Simulation summary

compound; space group; system; measured; theory; result
thorium iridium germanide ThIr2Ge2; Cmme, No. 67; -; -; r²SCAN+rVV10; DOS within ~0.4 eV of EF 0.463 states/eV per atom
strontium hafnium titanium oxide Sr4HfTi3O11; Pm, No. 6; -; -; r²SCAN+D3(BJ)-ATM; net magnetic moment μ 0.10 μB/atom
Mo2RhNi; Pmmm; -; -; DFT-PBEsol; heat of formation -0.10 eV per atom
RaO; Fm-3m; (110) surface, 22.1 Å film; -; TPSS; calculated lowest direct band-gap energy E_dir 1.575 eV
Cr2MoAu12 intermetallic; I4/m, No. 87; -; -; DFT-PBEsol; atomic volume 16.5 Å³/atom
Y2Pt2In intermetallic; P4/mbm, No. 127; (100) surface, 15.4 Å thick film; -; r²SCAN+SOC; vacuum work function 3.19 eV
NiAs-type PtSn; P63/mmc, No. 194; -; -; HSEsol; DOS within ~0.4 eV of EF 0.315 states/eV per atom
LaY2Cu2Al7 intermetallic; C2/m, No. 12; neutral lanthanum-on-aluminum antisite defect (6-fold site), 36-site supercell; -; DFT-r2SCAN; "average nearest-neighbor outward relaxation at the defect site 0.164 Å; maximum change in position of a host atom 0.166 Å"
SrMg2Sn2 intermetallic; P4/nmm, No. 129; -; -; DFT-PBEsol; bulk modulus 42 GPa
Ba4Au3; P-1; La substituting for Ba (5-fold site), 1 in 20; -; DFT-PBEsol; DOS within ~0.4 eV of EF 0.707 states/eV per atom
Ru3Co6Cu5 intermetallic; P3m1, No. 156; rhodium atom occupying a cobalt lattice site (site 5 of 6), 5.56% Rh-doped; -; DFT-r2SCAN; "DOS within ~0.4 eV of EF 0.810 states/eV per atom; spin polarization P close to the Fermi level -22.09 %; maximum atom-resolved spin moment 1.966 Bohr magnetons"
NbPd12Al3 intermetallic; P4/mmm, No. 123; zinc atom occupying a palladium lattice site (site 2 of 5), 4.17% Zn-doped; -; MS1; DOS within ~0.4 eV of EF 0.432 states/eV per atom
ordered FeGa0.2Al0.8(110) slab; P4/mmm, No. 123; 8.1 Å thick film; -; DFT-r2SCAN; "DOS within ~0.2 eV of EF 0.484 states/eV per atom; spin polarization P close to the Fermi level -38.80 %; maximum atom-resolved spin moment 2.797 Bohr magnetons"
Ba2CaMg3; P4/mmm; -; -; HISS; DOS within ~0.4 eV of EF 0.791 states/eV per atom
platinum(110) slab; I4/mmm, No. 139; 16.6 Å thick film; Pt (Fm-3m): work function 5.5 eV (single crystal, (110) face); DFT (LDA); vacuum work function 5.96 eV
InGaAlAs3; P3m1; (11-20) surface, 8.2 Å film; -; SCAN; IP 5.30 eV